Calculated properties

Calculations on a Ga atom occupying an In lattice site (GaIn) in TiAuIn$_2$ (space group P4/mmm) (1 in every 16 substituted) with r2SCAN yield a DOS near E$_F$ (about ±0.4 eV) of 0.523 states/eV per atom.
Calculations on a neutral Rh vacancy (site 1 of 3) in La2Rh4AlGe3 (space group P-4m2) (30-atom cell) with HSE06 yield a DOS near E$_F$ (about ±0.4 eV) of 0.478 states/eV per atom.
Calculations on Ni substituting for Pt (10-fold site) in Pt8Al21 (space group I41/a) (1 in 16) with PBEsol yield a DOS near E$_F$ (about ±0.4 eV) of 0.216 states/eV per atom.
With MS-PBEl, we obtain for RhPdCuIn (space group F-43m) a DOS near E$_F$ (about ±0.4 eV) of 0.374 states/eV per atom.
With r2SCAN, we obtain for a N atom occupying a C lattice site (NC) in Ni$_6$Zn$_2$C (space group P4/mmm) (1 in every 4 substituted) a DOS near E$_F$ (about ±0.4 eV) of 0.596 states/eV per atom.
Calculations on a Cu atom occupying an Al lattice site (CuAl) in Mo$_3$Co$_3$Al$_2$ (space group R32) (1 in every 8 substituted) with PBEsol yield a DOS near E$_F$ (about ±0.4 eV) of 0.888 states/eV per atom.
Calculations on Ir$_2$AgPt$_3$Ni$_2$Al$_8$ (space group Amm2) with SCAN+rVV10 yield a DOS near E$_F$ (about ±0.4 eV) of 0.320 states/eV per atom.
With LDA, we obtain for HfTiS2Se2 (space group P2/m) (remark: doubtful: the average over energy may be far from the value at the Fermi level itself, and can even change the other way) a DOS near E$_F$ (about ±0.4 eV) of 0.235 states/eV per atom.
With PBEsol, we obtain for TaW$_4$Ge$_2$Si$_8$ (space group I4/mmm) a DOS near E$_F$ (about ±0.4 eV) of 0.192 states/eV per atom.
Calculations on neutral antisite Ti on the Zn sublattice (TiZn) in Ti$_3$ZnN (space group Pm$\bar{3}$m) (simulation box of 35 atoms) with PBEsol yield a DOS near E$_F$ (about ±0.4 eV) of 0.717 states/eV per atom.
Calculations on CsO$_3$ (space group P2$_1$/c) with LDA yield a DOS near E$_F$ (about ±0.4 eV) of 0.657 states/eV per atom.
Calculations on an In atom occupying an Au lattice site (InAu) (next to 6 Al and 4 Au) in Au$_3$Al$_2$ (space group Pnma) (1 in every 24 substituted) with LDA yield a DOS near E$_F$ (about ±0.4 eV) of 0.238 states/eV per atom.
With r2SCAN, we obtain for a neutral Sb vacancy in In3SbSe2 (space group I4/mmm) (30-atom cell) a DOS near E$_F$ (about ±0.4 eV) of 0.268 states/eV per atom.
Calculations on a neutral Zn vacancy (14-fold site) in HfCo4Zn8 (space group C2/m) (26-atom cell) with HSE06 yield a DOS near E$_F$ (about ±0.4 eV) of 0.286 states/eV per atom, a near-E$_F$ spin polarization of 9.31 %, a net magnetic moment of the simulation cell (spin only) of 13.72 Bohr magnetons and a largest local magnetic moment (spin contribution) of 1.824 Bohr magnetons.
Calculations on ZrNbSe$_3$Te (space group Pm) with revTPSS yield a DOS near E$_F$ (about ±0.4 eV) of 0.512 states/eV per atom.
With TASK, we obtain for Mn$_2$Al$_5$Cd$_7$ (space group C2) a DOS near E$_F$ (about ±0.4 eV) of 0.372 states/eV per atom, a near-E$_F$ spin polarization of -15.46 % and a largest local magnetic moment (spin contribution) of 3.782 Bohr magnetons.
With LDA, we obtain for Ni$_6$CoCu$_2$In$_6$ (space group R$\bar{3}$) a DOS near E$_F$ (about ±0.4 eV) of 0.766 states/eV per atom, a near-E$_F$ spin polarization of -25.68 % and a largest local magnetic moment (spin contribution) of 1.644 Bohr magnetons.
Calculations on an Al atom occupying a Ga lattice site (AlGa) in Ti$_2$Ni$_4$CdGa (space group P4/mmm) (1 in every 4 substituted) with r2SCAN yield a DOS near E$_F$ (about ±0.4 eV) of 0.917 states/eV per atom.
Calculations on neutral antisite Sb on the In sublattice (SbIn) in Ni$_6$In$_2$BiSb (space group P$\bar{6}$m2) (simulation box of 30 atoms) with HSE12s yield a DOS near E$_F$ (about ±0.4 eV) of 0.386 states/eV per atom.
Calculations on a Ge atom occupying a Si lattice site (GeSi) in PtNiSi (space group P4/nmm) (1 in every 8 substituted) with r2SCAN yield a DOS near E$_F$ (about ±0.4 eV) of 0.170 states/eV per atom.
With PBEsol, we obtain for the neutral Ga self-interstitial (Ga$_{i}$) in SrRh$_4$Ga$_6$ (space group P$\bar{6}$m2) (simulation box of 33 atoms) a DOS near E$_F$ (about ±0.4 eV) of 0.429 states/eV per atom.
Calculations on Mg substituting for Ag in Co3Ag (space group P-6m2) (1 in 9) with r2SCAN (remark: doubtful: the cells may differ in a second way, such as a distortion that only some of them made, so their differences needn't come from the stated change) yield a DOS near E$_F$ (about ±0.4 eV) of 0.759 states/eV per atom, a net magnetic moment of the simulation cell (spin only) of 50.15 Bohr magnetons and a largest local magnetic moment (spin contribution) of 2.034 Bohr magnetons.
With SOGGA11, we obtain for As substituting for Ga in Ta2GaC MAX phase (space group P63/mmc) (1 in 8) a DOS near E$_F$ (about ±0.4 eV) of 0.392 states/eV per atom.
Calculations on neutral antisite In on the Cu sublattice (InCu) (site 1 of 2) in ordered Cu$_3$In$_{0.5}$Ga$_{0.5}$ (space group P$\bar{6}$m2) (simulation box of 24 atoms) with LDA yield a DOS near E$_F$ (about ±0.4 eV) of 0.294 states/eV per atom.